Computed values

Within r2SCAN ΔSCF on r2SCAN+rVV10 geometries, a C atom (in C2H5S; bonded to 2 H, C and S) of reacted EtSH (split into C2H5S (on Zn) and H (on O)) on hydroxylated w-ZnO(0001) with a bridging OH coverage of 5.6 nm⁻² (coverage = 0.92/nm2) (remark: not checked against measurements; the slab has an unscreened polarization field; other products may be lower) is found to have a core-level C 1s binding-energy shift (relative to C bonded to 2 H, C and S in gaseous EtSH) of -2.66 eV, an initial-state part of the C 1s shift (relative to C bonded to 2 H, C and S in gaseous EtSH) of -1.19 eV and a final-state (screening) part of the C 1s shift (relative to C bonded to 2 H, C and S in gaseous EtSH) of -1.47 eV.
Ba-alloyed SrTiO3 perovskite with 4 Ba on the Sr sublattice per 8 formula units (one quasi-random cell, (001) film clamped to the lattice of SrRuO3, space group P42mc, pseudocubic axes a ≤ b) was studied in DFT-LDA (remark: not checked against measurements; for one orientation of the dopants), where its unit-cell edge length a equals 3.864 Å, its b-axis lattice constant equals 3.864 Å, its unit cell parameter c equals 3.948 Å, its volume per formula unit equals 58.95 Å3 and its mean interoctahedral B–X–B bond angle equals 174.8 degrees.
An O atom (in C2H6O2Si; bonded to C and Si; accepting an H bond from O; one of 2 alike) of the adsorbed product of the step O-Si(nPr)(OMe)2* + H → O-Si(OMe)2* + C3H8 (earlier: Si(nPr)(OMe)3 binds at O-H and loses OMe as MeOH) on SiO2(101) (α-cristobalite, single SiOH: 4.9 nm⁻²) (coverage = 0.61/nm2) was studied in r2SCAN+rVV10 (remark: the product may have lower forms), where its d_O-C equals 1.44 Å, its d_O-Si equals 1.64 Å, its r(H···A) as hydrogen-bond acceptor from O–H equals 1.89 Å and its perpendicular height above the outermost heavy atom of the adsorbate-free substrate equals 1.4 Å.
Within r²SCAN, interstitial F in InGaZnO4 (IGZO) (P2/m) (cation-ordered cell, M = 3 μB at charge +2, M = 2 μB at charge +1, metastable structure in charge state +1) (remark: the same atoms are lower as another defect; one charge would lose its carrier to a band; depends on the cell's size; this method missed its lab check) is found to have a double donor level (2+/+) above Ev of -0.36 eV and a double donor level (2+/+) below Ec of 2.15 eV.
As migration by the vacancy mechanism in rock-salt TiN (Fm-3m) (path: the lowest for long-range travel, on N's site, paired with a vacancy of N) was studied in GGA-PBEsol (remark: a rival form or path lies close; not checked against measurements), where its migration barrier at a hydrostatic volumetric strain of -1.5% equals 3.669 eV, its migration barrier at a hydrostatic volumetric strain of +1.5% equals 3.306 eV, its activation energy for migration in the most favorable orientation, (001) biaxial strain of -2% equals 3.700 eV, its activation energy for migration in the most favorable orientation, (001) biaxial strain of +2% equals 2.916 eV, its minimum hopping barrier among orientations at ε = -1% under uniaxial stress σ ∥ [100] equals 3.477 eV and its minimum hopping barrier among orientations at ε = +1% under uniaxial stress σ ∥ [100] equals 3.363 eV.
Within RPBE, the Sc-site vacancy at the Sc-terminated surface of the CsCl-type ScAl(111) slab (ideal surface with the energetically preferred termination) (remark: the same calculation in r2SCAN missed its lab check on pure metals' adatoms; uses lower magnetic states in which it wasn't relaxed; this ideal face wouldn't be stable in equilibrium) is found to have a diffusion barrier Em of 1.30 eV and an Arrhenius activation energy for diffusion (formation + migration), stoichiometric material at 300 °C of 1.62 eV.
Within r²SCAN, an In atom (bonded to 6 O; 3.03 Å from the defect) at interstitial H (charge +1; as a hydroxyl; nearest metals Zn at 2.2 Å, Ga at 2.5 Å, Ga at 2.8 Å, Zn at 2.8 Å and In at 3.0 Å) in amorphous multicomponent oxide with In, Ga and Zn cations in a mole ratio of 3:1:2 (remark: not checked against measurements; a learned potential made the glass; without the cell's charged background, about 0.2 eV higher per unit of positive charge; with the core hole its sign may differ) is found to have a ΔEB(In 1s, initial state) with respect to the pristine-film In average of -0.17 eV and an initial-state contribution to the In 1s binding energy shift, referenced to the same atom with no defect present of 0.22 eV.
An O atom (bonded to 1 In, 1 Ga and 1 Zn; 2.75 Å from the defect) at interstitial H (charge +1; as a hydroxyl; nearest metals In at 2.7 Å, In at 2.8 Å, In at 2.9 Å, In at 2.9 Å and In at 3.0 Å) in amorphous In-Ga-Zn oxide (In:Ga:Zn = 2:3:1) was studied in LAK on r2SCAN geometries (remark: such values missed their lab check; a learned potential made the glass), where its NQCC C_Q for ¹⁷O equals 5.05 MHz.
ZrB12 (zirconium dodecaboride) (Fm-3m) (DFT-r2SCAN optimised crystal structure) was studied in HSE06 + Boltzmann transport with a constant mean free path (remark: the same calculation in r2SCAN missed its lab check), where its ordinary RH at 295 K (low-field limit, negative if electron-like) equals -2.30 ×10⁻¹⁰ m³/C.
A substitutional Pt impurity at the C site in 3C-silicon carbide (F-43m) (charge state +2, free-carrier scattering neglected, defect concentration 1 × 10²⁰ cm⁻³) was studied in PBEsol (partly with r2SCAN force constants) + T-matrix and Boltzmann transport (remark: the same calculation in r2SCAN missed its lab check on dopants that give free carriers; the defect's scattering is probably a little low; from a small supercell, whose images affect the defect strongly), where its lattice thermal conductivity κL at 200 K equals 185 W m-1 K-1, its lattice thermal conductivity κL at 400 K equals 135 W m-1 K-1 and its lattice thermal conductivity κL at 600 K equals 104 W m-1 K-1.
Within ωB97M-V//ωB97X-D3(BJ), the gas-phase dissociation AlMe(NHtBu) → AlMe + NHtBu (remark: not checked against measurements) is found to have a 0 K bond dissociation energy of 2.55 eV.
A substitutional N impurity at the O site paired with interstitial H in bixbyite yttrium oxide (global-minimum configuration found for each charge state) was studied in DD-r2SCAN (remark: not checked against measurements), where its lowest eigenvalue of the elastic dipole tensor in charge state 0 (positive for lattice expansion) equals 0.7 eV, its intermediate principal elastic dipole component, charge 0 (sign convention: positive = expansive) equals 3.3 eV and its P1 in the 0 charge state (elastic dipole principal values ordered P1 ≥ P2 ≥ P3, positive for dilatation of the crystal) equals 6.7 eV.